wurtzite AlN, Mg_Al–Mg_Al pair, charge -1, spin 1/2, about Cs symmetry, nucleus: N with 2 Al at 1.86 Å and 2 Mg at 2.07 to 2.14 Å, with the most spin; HSE06; isotropic hyperfine parameter A_iso of ¹⁴N 15.7 MHz; dipolar hyperfine coupling T of ¹⁴N (A∥ = A_iso + 2T) 33.1 MHz; quadrupolar coupling constant CQ for nitrogen-14 5.79 MHz; quadrupolar asymmetry parameter ηQ 0.16; N↑ − N↓ in the atom's Voronoi cell 0.712 electrons; atomic s spin population ρs (PAW sphere) 0.015 electrons
Si2N2O (space group Cmc2_1, #36), Co_Si defect, charge +1, spin 3, about C1 symmetry, nucleus: N with 2 Si at 1.75 to 1.76 Å and 1 Co at 1.90 Å, 1.9 Å from the atom with the most spin; DD-PBE0 on HSE06 geometries; isotropic hyperfine parameter A_iso of ¹⁴N 10.1 MHz; dipolar hyperfine coupling T of ¹⁴N (A∥ = A_iso + 2T) 5.26 MHz; quadrupolar coupling constant CQ for nitrogen-14 4.00 MHz; N↑ − N↓ in the atom's Voronoi cell 0.842 electrons
h-BN, Be_B–Al_B pair, at the measured lattice, charge +1, spin 1, about C1 symmetry, nucleus: N with 2 B at 1.42 to 1.44 Å and 1 Al at 1.78 Å, 2.83 Å from the atom with the most spin; PBEsol on HSE06 geometries; isotropic hyperfine parameter A_iso of ¹⁴N 1.49 MHz; dipolar hyperfine coupling T of ¹⁴N (A∥ = A_iso + 2T) 4.10 MHz; quadrupolar coupling constant CQ for nitrogen-14 -1.77 MHz; N↑ − N↓ in the atom's Voronoi cell 0.167 electrons
diamond (C), N_C–N_C pair, charge +1, spin 1/2, about D3d symmetry, nucleus: N with 3 C at 1.48 Å, part of the defect and with the most spin, mean of 2 alike; HSE06; isotropic hyperfine parameter A_iso of ¹⁴N 98.2 MHz; dipolar hyperfine coupling T of ¹⁴N (A∥ = A_iso + 2T) 26.1 MHz; quadrupolar coupling constant CQ for nitrogen-14 -3.19 MHz; quadrupolar asymmetry parameter ηQ 0.00; N↑ − N↓ in the atom's Voronoi cell 0.428 electrons; atomic s spin population ρs (PAW sphere) 0.037 electrons
hexagonal GaN, Li_Ga–Fe_Ga pair, charge -2, spin 5/2, about Cs symmetry, nucleus: N with 1 Fe at 1.88 Å, 2 Ga at 1.88 Å and 1 Li at 2.08 Å, 1.88 Å from the atom with the most spin; DD-PBE0 on HSE06 geometries; isotropic hyperfine parameter A_iso of ¹⁴N 5.25 MHz; dipolar hyperfine coupling T of ¹⁴N (A∥ = A_iso + 2T) 0.90 MHz; quadrupolar coupling constant CQ for nitrogen-14 -1.35 MHz; N↑ − N↓ in the atom's Voronoi cell 0.271 electrons
beta-Si3N4 (space group P6_3/m, #176), Si_N–Al_Si pair, charge +1, spin 1/2, on the N site with 3 Si at a mean 1.73 Å, about C1 symmetry, nucleus: N with 3 Si at 1.72 to 1.73 Å, 3.09 Å from the atom with the most spin; r2SCAN on HSE06 geometries (remark: this charge is never the stable one; in a test radical the isotropic part was over 25% off the all-electron value); isotropic hyperfine parameter A_iso of ¹⁴N 11.9 MHz; dipolar hyperfine coupling T of ¹⁴N (A∥ = A_iso + 2T) 2.34 MHz
zincite (ZnO), N_O–Cu_Zn pair, charge +3, spin 1/2, about Cs symmetry, nucleus: N with 1 O at 1.25 Å and 1 Cu at 1.88 Å, part of the defect and with the most spin; r2SCAN on HSE06 geometries (remark: may be spin-contaminated; in a test radical the isotropic part was over 25% off the all-electron value); isotropic hyperfine parameter A_iso of ¹⁴N 44.6 MHz; dipolar hyperfine coupling T of ¹⁴N (A∥ = A_iso + 2T) -25.6 MHz
bixbyite In2O3 (space group Ia-3), N on O's site next to Zn on In's site, charge -1, spin 1/2, on the In site with 6 O at a mean 2.19 Å, about C1 symmetry, nucleus: N with 3 In at 2.11 to 2.16 Å, part of the defect and with the most spin; PBEsol on HSE06 geometries; isotropic hyperfine parameter A_iso of ¹⁴N 22.1 MHz; dipolar hyperfine coupling T of ¹⁴N (A∥ = A_iso + 2T) 34.9 MHz; quadrupolar coupling constant CQ for nitrogen-14 4.24 MHz; N↑ − N↓ in the atom's Voronoi cell 0.804 electrons